Computed values

compound	symmetry	system	theory	remark	result
N on O's site in amorphous In-Zn oxide (In:Zn = 5:1)	-	at an O site originally bonded to In at 2.04 Å, In at 2.07 Å, In at 2.11 Å	DFT (r2SCAN)	a learned potential made the glass; not checked against measurements, and a related check on crystals missed; a single hole may be bound too weakly; one site in one model; includes a lasting rearrangement of the glass	transition level below conduction band (0/-1) -0.23 eV; transition level above valence band (0/-1) 1.03 eV
O_i in a-InGaZnO4	-	at a site where it rests at charge 0 as a peroxide ion, with O bonded to Ga at 2.05 Å, and O bonded to In at 2.15 Å, In at 2.21 Å, In at 2.65 Å	HSE06 (relaxed in HSE06)	a learned potential made the glass; not checked against measurements, and a related check on crystals missed; one site in one model; includes a lasting rearrangement of the glass	transition level below conduction band (-1/-2) 1.14 eV; transition level above valence band (0/-2) 1.72 eV; transition level above valence band (-1/-2) 1.38 eV
interstitial O in amorphous In-Zn oxide (In:Zn = 1:3)	-	at a site where it rests at charge 0 as a peroxide ion, with O bonded to Zn at 1.98 Å, Zn at 2.00 Å, and O bonded to Zn at 1.99 Å, In at 2.14 Å	hybrid DFT (HSE06)	a learned potential made the glass; not checked against measurements, and a related check on crystals missed; the RPA puts such levels lower in energy; one site in one model; includes a lasting rearrangement of the glass	transition level below conduction band (0/-2) 0.54 eV
α-GeSe	Pnma	Br on Se's site	hybrid DFT (HSE06)	a charge may not be stable; this method missed its lab check	transition level below conduction band (+1/-1) 0.07 eV
interstitial H in amorphous In-Si oxide (In:Si = 14:1)	-	152-atom sample no. 5	DD-PBE0	a learned potential made the glass; not checked against measurements	transition level below conduction band (+1/-1, between each charge's most stable site, counting only the hydride at -1) -1.17 eV; transition level below conduction band (+1/-1, between each charge's most stable site) -0.77 eV
F occupying the oxygen site in amorphous 3:1:1 In-Ga-Zn oxide	-	O site, originally CN = 3 with r(O–In) = 2.06, 2.06, 2.17 Å	HISS	a learned potential made the glass; not checked against measurements; one site in one model; one of its charges may have a lower form; it settled at another place or with other bonds; includes a lasting rearrangement of the glass	transition level below conduction band (+1/-1) -0.34 eV
amorphous tin zinc oxide (Sn:Zn = 1:1 in atomic ratio) with interstitial hydrogen	-	independent structural model 3 with 155 atoms	DFT (r2SCAN)	a learned potential made the glass; not checked against measurements; the RPA puts such levels lower in energy	transition level below conduction band (+1/-1, between each charge's most stable site, counting only the hydride at -1) -1.18 eV; transition level below conduction band (+1/-1, between each charge's most stable site) -0.54 eV
interstitial H in amorphous In-Ga-Sn oxide (In:Ga:Sn = 4:1:1)	-	155-atom sample no. 3	DFT (r2SCAN)	a learned potential made the glass; not checked against measurements; the RPA puts such levels lower in energy; the trap may ionise in a larger cell	transition level below conduction band (+1/-1, between each charge's most stable site) -0.75 eV